Calculated properties

Task: estimate the DFT-PBE result for the ZrCs2PAs (100) surface (Immm) (10.4 Å thick film).
Answer: average nearest-neighbour interatomic distance 2.923 angstrom, vertical distance between the film's topmost and bottommost nuclei 9.127 angstrom and shortest interatomic distance d_min 2.402 angstrom

Q: What does revPBE give for NbTiGe2Si2 (C2)?
A: The average DOS within approximately ±0.2 eV of the Fermi level is 0.280 states/eV per atom.